Computed values

r2SCAN+rVV10 predicts that LiGeON in Pca21 has an average volume per atom of 10.8 Å³ per atom. r2SCAN gives cubic V1 W3 in Fm-3m a total magnetic moment per atom of 0.00 μB/atom. r2SCAN gives tetragonal O48 Sc1 Sr16 Ta8 Y7 in I4/m an E_form of -3.46 eV/atom. HSE06 with spin-orbit coupling where it matters, at 300 K gives tetragonal ordered CuGa0.5Al0.5Se2 in I-4 a HSE06 density-of-states hole mass m_dh of 0.67 m0. r2SCAN gives a dilute Si solute in Ti3MoC3 in Cmcm a solution energy of Si on the C site of 2.57 eV, a C-site substitutional solution enthalpy of Si at solute saturation of 3.89 eV and a misfit volume of substitutional silicon on the carbon sublattice of 12.2 Å3. r2SCAN+rVV10 predicts that orthorhombic La1 Ni1 in Cmcm has a crystal density of 7.37 g/cm³, a signed distance to the hull of all other phases (positive above) of -11 meV/atom, a cohesive energy of the solid of 4.82 eV/atom and a DOS at E_F of 0.78 per eV per atom. r2SCAN predicts that tetragonal Co4 Ga5 Mn1 in P4/mmm has an incompressibility of 154 GPa. r2SCAN predicts that the monoclinic In4 Ta11(001) surface in P2/m (remark: on the first side of (001), next to Ta) has an energy barrier for H2 dissociation from the molecularly adsorbed state (r²SCAN) of 0.04 eV, an adsorption energy ΔE_ads of H2 dissociated into neighboring fragments, calculated with r2SCAN of -2.26 eV and an energy of the H2 dissociation transition state with the r2SCAN functional of -0.60 eV. an optimally tuned hybrid (PBE-based) gives Mg6Se5S in C2/m a tuned percentage of short-range HF exchange of 38.1 % and a Wannier spread Ω of the orbital used for tuning of 2.31 Å². r2SCAN+rVV10 gives stannite Cu2ZnGeSe4 in I-42m a total magnetic moment per atom of 0.00 μB/atom. r2SCAN predicts that the δ-AuSn(11-22) surface in P63/mmc has a work function φ of 4.43 eV. r2SCAN predicts that the monoclinic C4 Hf1 Sc5(100) surface in C2/m has a work function φ of 3.41 eV. r2SCAN predicts that tetragonal Ba3 O6 Tl2 in I4/mmm has a crystal density of 7.50 g/cm³, a signed distance to the hull of all other phases (positive above) of 7 meV/atom and a cohesive energy of the solid of 4.43 eV/atom. r2SCAN gives Dy2O3 in P-3m1 an incompressibility of 158 GPa. In the lab, Dy2O3 (Mn2O3 type, Ia-3) shows a bulk modulus of 149.51 GPa (polycrystal, 298 K, isothermal, resonance). r2SCAN+rVV10 gives trigonal In1 Sb1 Se1 in P-3m1 an incompressibility of 25 GPa. HSE06 gives a neutral Se vacancy in MgBe2Se3 in Cc (Se-rich) a formation energy E_f of 4.22 eV. r2SCAN gives BaHfF6 in Cmme an ε_∞ (r2SCAN) of 2.41. r2SCAN predicts that orthorhombic Ga3 Ge1 La4 in Pmm2 (remark: the magnetic order is undecided) has a total magnetic moment per atom of 0.18 μB/atom. r2SCAN+rVV10 predicts that olivine-type LiNiPO4 has a crystal density of 3.96 g/cm³, a signed distance to the hull of all other phases (positive above) of -17 meV/atom and a cohesive energy of the solid of 5.28 eV/atom. r2SCAN+rVV10 gives rhombohedral Ba2 O16 Zr7 in R-3 a crystal density of 5.93 g/cm³, a signed distance to the hull of all other phases (positive above) of 36 meV/atom and a cohesive energy of the solid of 7.39 eV/atom. r2SCAN+U predicts that Ge2VO6 in P42/mnm has a total magnetic moment per atom of 0.00 μB/atom. r2SCAN+U predicts that monoclinic Fe1 Ni15 O48 Sr16 in Cm has an incompressibility of 95 GPa. a hydrogen-like model (on r2SCAN+rVV10's band mass) gives a La_{Ba} center in tetragonal Ba4 Bi2 O1 in I4mm (remark: a hydrogen-like estimate) an E_C − E_D (HSE06) of 0.01 eV and a HSE06 trap depth of the deepest defect level, relative to the nearest band edge of 0.01 eV. r2SCAN+D4 gives monoclinic ordered Hg0.125Zn0.875PSeS2 in C2 an incompressibility of 31 GPa.